Calculated properties

| Crystal | Symmetry | Case | Method | Result |
|---|---|---|---|---|
| gallium tin telluride Ga$_2$SnTe$_4$ | C2/m | - | DFT-PBEsol | density of states within about 0.2 eV of the Fermi level 0.314 states/eV per atom; shear modulus (Hill average) 10.71 GPa; Young's modulus (Hill average) 28.43 GPa; Poisson's ratio (Hill average) 0.327; longitudinal speed of sound in a polycrystal 2.569 km/s; transverse speed of sound in a polycrystal 1.303 km/s |
| WPt$_2$ intermetallic | Immm | at p = 12 GPa | DFT-PBEsol | density of states within about 0.2 eV of the Fermi level 0.524 states/eV per atom; mean Fermi velocity 5.965 10⁵ m/s |
| La$_2$AgIn$_3$ intermetallic | P3m1 | at p = 6 GPa | AM05 | density of states within about 0.2 eV of the Fermi level 0.551 states/eV per atom |
| Ce2O2Te | P-3m1 | - | SOGGA | density of states within about 0.2 eV of the Fermi level 2.264 states/eV per atom; spin polarisation near the Fermi level 86.37 %; largest spin moment on one atom 0.838 μB |
| copper yttrium germanide CuYGe | P6$_3$mc | lattice parameters set to CuYSn values | AM05 | density of states within about 0.2 eV of the Fermi level 0.170 states/eV per atom |
| Al2C | P63/mmc | - | mBEEF | density of states within about 0.2 eV of the Fermi level 0.048 states/eV per atom |
| SrMg2Sn2 | I4/mmm | +1.2% uniaxial strain along [110] | DFT-PBEsol | density of states within about 0.2 eV of the Fermi level 0.379 states/eV per atom; energy relative to the unstrained cell 0.507 meV/atom; uniaxial stress, positive in tension 0.513 GPa |
| HfTi2Sn | Pmmm | - | hybrid DFT (HSE06) | density of states within about 0.2 eV of the Fermi level 0.583 states/eV per atom; mean Fermi velocity 4.023 10⁵ m/s; shear modulus (Hill average) 63.53 GPa; Young's modulus (Hill average) 161.9 GPa; Poisson's ratio (Hill average) 0.274; longitudinal speed of sound in a polycrystal 4.908 km/s |